DFT results

Ca2GeS3 [C2/c, No. 15] by LDA (remark: without LO-TO splitting) => highest Γ-point phonon frequency 279 cm⁻¹
C3Ge12Si [R3m, No. 160] by PET-MAD-S 1.6 (machine-learned potential) (remark: without LO-TO splitting) => highest Γ-point phonon frequency 689 cm⁻¹
C2TiZr2 [Immm, No. 71] by SevenNet-0 (machine-learned potential) (remark: without LO-TO splitting) => highest Γ-point phonon frequency 614 cm⁻¹
C6H2B2Cl2O4 [P-1, No. 2], at 4 GPa by HSE06+D3 (remark: without LO-TO splitting) => highest Γ-point phonon frequency 3312 cm⁻¹